Calculated properties

We ran DFT (PBE) on W4S7Se (P3m1) (at 2 GPa) and found that its conduction-band effective mass is 0.50 m_e.
When PbSi2C3 (P3m1) is calculated with DFT (PBEsol), the calculated smallest valence-to-conduction band gap at the same k-point is 0.818 eV.
We ran GFN1-xTB (tight binding) on ordered Sn$_{0.25}$Si$_{0.25}$Ge$_{0.5}$ (R3m, #160) (uniaxial strain ∥ [0001]: -0.8%) and found that its average volume per atom is 25.3 Å3/atom.
When BiMnS$_2$Cl (C2/m, #12) (ε$_{biax}$ = +3% in the (001) plane) is calculated with DFT (PBEsol), the longest Bi–neighbour distance in the first coordination sphere is 2.973 Å and the strain along the (001) plane normal is -2.182 %.
When Al$_2$PtRh (P4/mmm, #123) (ε$_{biax}$ = -1.5% in the (001) plane) is calculated with PET-MAD-S 1.6 (machine-learned potential) (remark: without LO-TO splitting), the top zone-centre optical mode is 390 1/cm.
When Pd$_6$TaSc (P4/mmm, #123) (uniaxial strain ∥ [001]: +1.5%) is calculated with DFT (PBEsol) (remark: doubtful), the DOS within ~0.2 eV of E$_F$ is 0.222 states/eV per atom.
When CuCoW$_2$ (P4/mmm, #123) is calculated with PET-OMat-S (machine-learned potential), the ΔH$_f$ is 0.22 eV/atom.
When In$_2$Ni$_3$Ag$_3$Sb$_2$ (Pmm2, #25) is calculated with DFT (PBEsol), the average volume per atom is 18.7 Å3/atom.
We ran WC on MgAl2CGe (P3m1) and found that its DOS within ~0.2 eV of E$_F$ is 0.166 states/eV per atom.
When W$_2$TiTa (F-43m, #216) is calculated with DFT (PBEsol), the elastic constant C$_{44}$ is 80.18 GPa, the ν (Hill average) is 0.345, the longitudinal acoustic velocity (polycrystalline average) is 4.727 km/s, the S-wave velocity of the polycrystalline material is 2.296 km/s and the Debye temperature from elastic constants is 304.5 K.
We ran r²SCAN+rVV10 on GeBiSbTe₄ (R-3m, no. 166) (ε = +2% along [1-100], all other strain components zero) and found that its calculated bandgap energy is 0.46 eV. In the lab, unstrained GeBiSbTe4 (trigonal, R-3m) shows a band gap of 0.2 eV.
When GaIn$_3$Ag$_3$Au (Amm2, #38) is calculated with AM05 (remark: without LO-TO splitting), the top zone-centre optical mode is 174 1/cm.
When C54 TiGe$_2$ (Fddd, #70) (+5.4% [010]/[001] shear strain) is calculated with PET-MAD-S 1.6 (machine-learned potential), the ΔE vs. the undeformed cell is 10.58 meV atom⁻¹ and the shear component of the stress tensor is 3.991 GPa.
When AlInCu$_2$O$_4$ (P-3m1, #164) is calculated with r²SCAN+D3(BJ), the minimum optical phonon frequency ω$_{min}$ at the Γ point (imaginary modes negative) is 50.97 1/cm.
When ordered InAs$_{0.4}$Sb$_{0.6}$ (R3m, #160) is calculated with PET-OMAD-S (machine-learned potential), the average volume per atom is 32.0 Å3/atom.
We ran PBE0 on zinc blende GaN and found that its calculated bandgap energy is 3.33 eV. When it is measured, the band gap is 3.3 eV (zincblende, 0 K, direct).